{"formula": "tetragonal MoNTa(110) surface", "sg": "P4/nmm", "case": "6.5 Å film", "xc": "PBEsol", "E_surf [J/m^2]": 2.65}
{"formula": "Cd4ZnS3Se2", "sg": "Cm", "case": "(010) surface, 4.1 Å film", "xc": "r2SCAN", "E_surf [J/m^2]": 0.34}